Na2SO4-V, vanadium-on-S substitution, 16.7% V substitution | PBE | cell spin magnetic moment: 1 μB | largest atomic spin magnetic moment: 0.213 μB
(1 0 0)-oriented Ta2Se surface in P4/nmm, film thickness 6.7 Å | PBEsol | density of states within about 0.2 eV of the Fermi energy: 0.875 states/eV per atom
SnPbS2, slab cut parallel to the (110) plane, ~12 Å thick ({100} of the parent cubic lattice), outermost Pb replaced by Mg | HSE06@PBE | theoretical energy band gap: 1.45 eV
TiSiGe in F222, (110) surface, 8.5 Å film | r²SCAN (remark: doubtful: it includes the strain energy of another functional's geometry) | surface energy per unit area: 1.93 J/m²
(0 1 0)-oriented Co4Pd surface in Immm, film thickness 7.1 Å | PW91 | total magnetic moment per atom: 1.51 μB per atom
(0 1 0)-oriented baddeleyite-type TiO2 surface, film thickness 7.3 Å | RPBE | valence band maximum below the vacuum level: 5.34 eV [experimental value: TiO2 (anatase, I41/amd): ionisation energy = 7.3 eV (valence band maximum relative to vacuum)]
SiSn in R-3m | LDA | lattice constant a: 4.212 Å | length of lattice vector c: 20.55 Å | ρ: 4.633 g/cm³ | nearest-neighbor distance averaged over all atoms: 2.456 Å | minimum interatomic distance excluding H atoms: 2.333 Å
SnZr3O4F6 in Fm-3m | SevenNet-0 (machine-learned potential) | maximum zone-centre vibrational frequency of the computational cell: 568.1 cm⁻¹